Task: estimate the DD-RSH-CAM with spin-orbit coupling result for CdSb2S4 in C2/m.
Answer: calculated minimum direct energy gap less the fundamental gap with the dielectric-dependent range-separated hybrid DD-RSH-CAM 0.18 eV

Q: What does DD-RSH-CAM with spin-orbit coupling give for Ga2SiTe in I-42d?
A: The calculated minimum direct energy gap less the fundamental gap with the dielectric-dependent range-separated hybrid DD-RSH-CAM is 0.13 eV.

Q: What does DD-RSH-CAM with spin-orbit coupling give for SrPbO2 in C2/c?
A: The calculated minimum direct energy gap less the fundamental gap with the dielectric-dependent range-separated hybrid DD-RSH-CAM is 0.00 eV.

Q: What does DD-RSH-CAM with spin-orbit coupling give for In2Te2Se in Cc?
A: The calculated minimum direct energy gap less the fundamental gap with the dielectric-dependent range-separated hybrid DD-RSH-CAM is 0.00 eV.

Task: estimate the DD-RSH-CAM with spin-orbit coupling result for KAlTe2 in C2/c.
Answer: calculated minimum direct energy gap less the fundamental gap with the dielectric-dependent range-separated hybrid DD-RSH-CAM 0.00 eV

Task: estimate the DD-RSH-CAM with spin-orbit coupling result for ε-InSe in P-6m2.
Answer: calculated minimum direct energy gap less the fundamental gap with the dielectric-dependent range-separated hybrid DD-RSH-CAM 0.00 eV

Q: What does DD-RSH-CAM with spin-orbit coupling give for KCu2AsS3 in P-1?
A: The calculated minimum direct energy gap less the fundamental gap with the dielectric-dependent range-separated hybrid DD-RSH-CAM is 0.03 eV.

Task: estimate the DD-RSH-CAM with spin-orbit coupling result for GaSiO3 in P-31m.
Answer: calculated minimum direct energy gap less the fundamental gap with the dielectric-dependent range-separated hybrid DD-RSH-CAM 0.00 eV

Q: What does DD-RSH-CAM with spin-orbit coupling give for chalcopyrite BeGeAs2?
A: The calculated minimum direct energy gap less the fundamental gap with the dielectric-dependent range-separated hybrid DD-RSH-CAM is 0.37 eV.

Q: What does DD-RSH-CAM give for C4H6O3 in P2_1/c?
A: The calculated minimum direct energy gap less the fundamental gap with the dielectric-dependent range-separated hybrid DD-RSH-CAM is 0.08 eV.

Task: estimate the DD-RSH-CAM with spin-orbit coupling result for tetragonal ZrOS in P4/nmm.
Answer: calculated minimum direct energy gap less the fundamental gap with the dielectric-dependent range-separated hybrid DD-RSH-CAM 0.00 eV

Task: estimate the DD-RSH-CAM with spin-orbit coupling result for Rb2CdO2 in Pbcn.
Answer: calculated minimum direct energy gap less the fundamental gap with the dielectric-dependent range-separated hybrid DD-RSH-CAM 0.02 eV

Q: What does DD-RSH-CAM with spin-orbit coupling give for Al5Sb3Te3 in Pmm2?
A: The calculated minimum direct energy gap less the fundamental gap with the dielectric-dependent range-separated hybrid DD-RSH-CAM is 0.06 eV.

Task: estimate the DD-RSH-CAM with spin-orbit coupling result for bismuthinite (Bi2S3) in Pnma.
Answer: calculated minimum direct energy gap less the fundamental gap with the dielectric-dependent range-separated hybrid DD-RSH-CAM 0.03 eV

Task: estimate the DD-RSH-CAM with spin-orbit coupling result for MgMoN2 in P6_3/mmc.
Answer: calculated minimum direct energy gap less the fundamental gap with the dielectric-dependent range-separated hybrid DD-RSH-CAM 1.07 eV

Q: What does DD-RSH-CAM with spin-orbit coupling give for ilmenite-type LiAsO3 in R-3?
A: The calculated minimum direct energy gap less the fundamental gap with the dielectric-dependent range-separated hybrid DD-RSH-CAM is 0.18 eV.

Task: estimate the DD-RSH-CAM with spin-orbit coupling result for Ca2PI in R-3m.
Answer: calculated minimum direct energy gap less the fundamental gap with the dielectric-dependent range-separated hybrid DD-RSH-CAM 0.37 eV

Q: What does DD-RSH-CAM with spin-orbit coupling give for ordered ZnTe0.25Se0.75 in Pmm2?
A: The calculated minimum direct energy gap less the fundamental gap with the dielectric-dependent range-separated hybrid DD-RSH-CAM is 0.00 eV.

Task: estimate the DD-RSH-CAM result for thortveitite (Sc2Si2O7) in C2/m.
Answer: calculated minimum direct energy gap less the fundamental gap with the dielectric-dependent range-separated hybrid DD-RSH-CAM 0.11 eV

Q: What does DD-RSH-CAM with spin-orbit coupling give for AgCdInSe3 in Cm?
A: The calculated minimum direct energy gap less the fundamental gap with the dielectric-dependent range-separated hybrid DD-RSH-CAM is 0.00 eV.

Q: What does DD-RSH-CAM with spin-orbit coupling give for InSiTe3 in P-31m?
A: The calculated minimum direct energy gap less the fundamental gap with the dielectric-dependent range-separated hybrid DD-RSH-CAM is 0.38 eV.

Q: What does DD-RSH-CAM give for α-P4S4 in C2/c?
A: The calculated minimum direct energy gap less the fundamental gap with the dielectric-dependent range-separated hybrid DD-RSH-CAM is 0.04 eV.

Q: What does DD-RSH-CAM with spin-orbit coupling give for Ga2AlAsTe3 in P1?
A: The calculated minimum direct energy gap less the fundamental gap with the dielectric-dependent range-separated hybrid DD-RSH-CAM is 0.14 eV.

Task: estimate the DD-RSH-CAM result for Ti2ON2 in P1.
Answer: calculated minimum direct energy gap less the fundamental gap with the dielectric-dependent range-separated hybrid DD-RSH-CAM 0.00 eV